Computed values

compound	symmetry	system	theory	result	observed
scandium sulfide Sc7S8	Fm-3m, no. 225	-	r²SCAN	calculated density 3.38 g cm⁻³; formation energy ΔEcp relative to the most competing phases 0 meV/atom; E_coh per atom 5.64 eV atom⁻¹; electronic density of states at the Fermi level N(EF) 0.39 per eV per atom	-
lithium tungsten telluride LiW3Te3	P63/m, no. 176	-	r2SCAN+rVV10	calculated density 9.48 g cm⁻³; formation energy ΔEcp relative to the most competing phases 87 meV/atom; E_coh per atom 5.13 eV atom⁻¹; electronic density of states at the Fermi level N(EF) 0.15 per eV per atom	-
stannite-type CuGaS4Zn2	-	-	r²SCAN	calculated density 4.27 g cm⁻³; formation energy ΔEcp relative to the most competing phases 3 meV/atom; E_coh per atom 3.52 eV atom⁻¹	-
magnesium titanium nitride MgTi2N3	Immm, no. 71	-	r²SCAN	calculated density 4.69 g cm⁻³; formation energy ΔEcp relative to the most competing phases 5 meV/atom; E_coh per atom 5.94 eV atom⁻¹; electronic density of states at the Fermi level N(EF) 0.27 per eV per atom	-
Tb3Ge2ReO12	I41/a	no spin	r²SCAN	calculated density 7.67 g cm⁻³	-
Ti-V-Tc compound TiVTc2	P4/mmm, no. 123	-	r²SCAN	calculated density 8.63 g cm⁻³; formation energy ΔEcp relative to the most competing phases -5 meV/atom; E_coh per atom 5.98 eV atom⁻¹; electronic density of states at the Fermi level N(EF) 0.65 per eV per atom	-
chalcopyrite cadmium tin diarsenide	-	-	r2SCAN+rVV10	calculated density 5.65 g cm⁻³; formation energy ΔEcp relative to the most competing phases -52 meV/atom; E_coh per atom 2.91 eV atom⁻¹; electronic density of states at the Fermi level N(EF) 0.00 per eV per atom	density = 5.72 g/cm³ (chalcopyrite)
fergusonite lutetium orthoniobate	C2/c, no. 15	-	r²SCAN	calculated density 7.75 g cm⁻³; formation energy ΔEcp relative to the most competing phases -105 meV/atom; E_coh per atom 7.11 eV atom⁻¹	-
Ni-Zn-Ga compound NiZn2Ga	P63/mmc, no. 194	-	r²SCAN	calculated density 7.85 g cm⁻³; formation energy ΔEcp relative to the most competing phases 36 meV/atom; E_coh per atom 2.83 eV atom⁻¹; electronic density of states at the Fermi level N(EF) 0.24 per eV per atom	-
NaLi2In3Se3S3	Cm	-	r2SCAN+rVV10	calculated density 4.77 g cm⁻³; formation energy ΔEcp relative to the most competing phases 34 meV/atom; E_coh per atom 3.51 eV atom⁻¹	-
Cu4SSe5	Pmmn, no. 59	-	r²SCAN	calculated density 5.86 g cm⁻³; formation energy ΔEcp relative to the most competing phases 71 meV/atom; E_coh per atom 3.23 eV atom⁻¹; electronic density of states at the Fermi level N(EF) 0.64 per eV per atom	-
CuV2O6	Pbcn	-	GGA-PBEsol	calculated density 4.95 g cm⁻³; formation energy ΔEcp relative to the most competing phases 25 meV/atom; electronic density of states at the Fermi level N(EF) 0.13 per eV per atom	-
cesium nickel selenide Cs2NiSe16	P42/nbc, no. 133	-	r2SCAN+rVV10	calculated density 4.77 g cm⁻³; formation energy ΔEcp relative to the most competing phases 0 meV/atom; E_coh per atom 2.95 eV atom⁻¹	-
aluminum boride Al7B12	Immm, no. 71	no spin	r²SCAN	calculated density 3.18 g cm⁻³; E_coh per atom 5.23 eV atom⁻¹; electronic density of states at the Fermi level N(EF) 0.127 per eV per atom	-
GeS	Cmcm	-	rev-vdW-DF2	calculated density 4.29 g cm⁻³; formation energy ΔEcp relative to the most competing phases 41 meV/atom	GeS (amorphous): density = 3.31 g/cm³
CaZnGaSi5As2	P-3m1	-	r²SCAN	calculated density 3.69 g cm⁻³; formation energy ΔEcp relative to the most competing phases 24 meV/atom; E_coh per atom 3.92 eV atom⁻¹	-